{"compound": "Ti2Ru3Ga", "space_group": "P4/mmm", "system": "(110) surface, 8.6 Å film", "method": "r2SCAN", "computed E_gap [eV]": 0.00}
{"compound": "Mg2Zn4S5Se", "space_group": "Cm", "system": "neutral S vacancy (site 5 of 5), 36-atom cell, from the pure elements", "method": "PBEsol", "ΔEf [eV]": 3.66}
{"compound": "Cu2CdSiS2Se2", "space_group": "C2, monoclinic", "system": "zinc replacing cadmium, 1 out of 4", "method": "r2SCAN", "lattice parameter a [Å]": 11.92, "length of lattice vector b [Å]": 5.532, "c-axis lattice parameter [Å]": 5.542, "mean distance between the dopant and its 4 nearest neighbours [Å]": 2.463, "relative change in mean atomic volume [%]": -1.444}
{"compound": "Nb2Rh", "space_group": "I4/mcm, tetragonal", "system": "(101) surface plane, 6.0 Å thick", "method": "vdW-DF-C09", "remark": "doubtful: it includes the strain energy of another functional's geometry", "surface energy per unit area [J m-2]": 2.84}
{"compound": "Ni3AgAl4", "space_group": "R3m, rhombohedral", "system": "(11-20) surface plane, 4.1 Å thick", "method": "PBEsol", "remark": "doubtful: the cells may differ in a second way, such as a distortion that only some of them made, so their differences needn't come from the stated change", "magnetic moment [μB per atom]": 0.22}
{"compound": "NaAcPo2", "space_group": "R-3m", "system": "(10-10) surface, 8.3 Å film", "method": "HSE06", "computed Eg^dir [eV]": 1.690}
{"compound": "Ba2LaRh", "space_group": "P4/nmm, tetragonal", "method": "r2SCAN", "volume per atom [Å3/atom]": 43.3}
{"compound": "cubic antiperovskite Sr3NBi", "system": "germanium replacing nitrogen, 1 out of 7", "method": "BEEF-vdW", "remark": "doubtful", "net μ_spin per cell [μ_B]": 0.183, "highest spin moment of any atom [μ_B]": 0.042}
{"compound": "Cu2CdSiS2Te2", "space_group": "Fmm2", "system": "(110) surface, 11.5 Å film", "method": "PBEsol", "surface energy per unit area [J m-2]": 0.43}
{"compound": "MgHf2Ir3", "space_group": "P4/mmm, tetragonal", "system": "(101) surface plane, 6.0 Å thick", "method": "HSE06", "remark": "doubtful: it includes the strain energy of another functional's geometry", "surface energy per unit area [J m-2]": 2.38}
{"compound": "TiMnRhCo", "space_group": "F-43m, cubic", "system": "(110) surface plane, 4.2 Å thick", "method": "PBEsol", "workfunction [eV]": 4.45}
{"compound": "HfTa2SnSe8", "space_group": "P2/m, monoclinic", "system": "neutral tantalum on the selenium site (next to 1 Sn and 2 Ta), relative to the pure elements, supercell of 36 atoms", "method": "r²SCAN+D3(BJ)", "ΔEf [eV]": 2.46}
{"compound": "HfTi4N4", "space_group": "I4/m, tetragonal", "system": "neutral missing titanium atom, relative to the pure elements, supercell of 36 atoms", "method": "HSE06", "remark": "doubtful: it includes the strain energy of another functional's geometry", "ΔEf [eV]": 3.24}
{"compound": "Zr4IrGa", "space_group": "I422, tetragonal", "method": "MS-PBEl", "density of states within about 0.4 eV of the Fermi energy [states/eV per atom]": 1.075}
{"compound": "Pd2GeO6", "system": "fluorine replacing oxygen (next to 2 Ge and 1 Pd) in a sheet, 1 out of 30", "method": "HISS", "IP [eV]": 9.10}
{"compound": "Pb5Sn3S4Se4", "space_group": "Pmm2, orthorhombic", "system": "aluminum replacing tin (site 3 of 3), 1 out of 6", "method": "LDA", "computed highest occupied to lowest unoccupied eigenvalue gap [eV]": 0.000}